DFT results

MACE-MPA-0 (machine-learned potential) predicts that a (11-20) slab of AlHRbSb (No. 160) (slab thickness = 4.4 Å) has a surface energy per unit area of 0.36 J m⁻².
hybrid DFT (HSE06) predicts that a (001) slab of Rh₂Ta (No. 141) (slab thickness = 17.9 Å) (remark: doubtful: it includes the strain energy of another functional's geometry) has a surface energy per unit area of 2.82 J m⁻².
SevenNet-l3i5 (machine-learned potential) gives the (010) surface of Ga3AlAs2Sb2 (Cm) (4.2 Å film) a surface energy per unit area of 0.41 J m⁻².
BLYP gives a (110) slab of CuPdScSn (No. 216) (slab thickness = 6.8 Å) (remark: doubtful: it includes the strain energy of another functional's geometry) a surface energy per unit area of 0.82 J m⁻².
DFT (PBEsol) predicts that the (101) surface of Sc5Ru4In (P4/mmm) (12.6 Å film) has a surface energy per unit area of 2.16 J m⁻².
hybrid DFT (HSE06) predicts that a (100) slab of PtV₇ (No. 139) (slab thickness = 10.5 Å) (remark: doubtful: it includes the strain energy of another functional's geometry) has a surface energy per unit area of 2.92 J m⁻².
DFT (PBEsol) predicts that a (010) slab of tungsten diarsenide (No. 36) (slab thickness = 11.7 Å) has a surface energy per unit area of 1.22 J m⁻².
hybrid DFT (HSE06) gives a (100) slab of Cr₃Rh₄ (No. 139) (slab thickness = 3.9 Å) (remark: doubtful: it includes the strain energy of another functional's geometry) a surface energy per unit area of 2.40 J m⁻².
r2SCAN+D3(BJ)-ATM predicts that a (10-10) slab of Ba₃PoSe₂ (No. 164) (slab thickness = 12.3 Å) has a surface energy per unit area of 0.91 J m⁻².
DFT (PBEsol) gives a (110) slab of NiRh₂Sn (No. 225) (slab thickness = 4.3 Å) a surface energy per unit area of 1.70 J m⁻².
PBEsol+D3(BJ) predicts that a (110) slab of BrIPb (No. 62) (slab thickness = 10.0 Å) (remark: doubtful: it includes the strain energy of another functional's geometry) has a surface energy per unit area of 0.47 J m⁻².
r2SCAN+SOC predicts that a (11-20) slab of C40 niobium disilicide (No. 181) (slab thickness = 6.4 Å) (remark: doubtful: it includes the strain energy of another functional's geometry) has a surface energy per unit area of 2.11 J m⁻².
r2SCAN+D3(BJ)-ATM predicts that the (100) surface of Sr2Pt2In (C2/c) (5.0 Å film) (remark: doubtful: it includes the strain energy of another functional's geometry) has a surface energy per unit area of 0.93 J m⁻².
HSE12s predicts that a (11-20) slab of BiNiSn (No. 166) (slab thickness = 8.5 Å) (remark: doubtful: it includes the strain energy of another functional's geometry) has a surface energy per unit area of 0.71 J m⁻².
r2SCAN+SOC predicts that a (0001) slab of Mo₃Ta₂ (No. 166) (slab thickness = 18.5 Å) has a surface energy per unit area of 3.66 J m⁻².
vdW-DF2 predicts that the (110) surface of RbCrCl3 (C2/c) (12.0 Å film) (remark: not the ground state; doubtful: it includes the strain energy of another functional's geometry) has a surface energy per unit area of 0.21 J m⁻².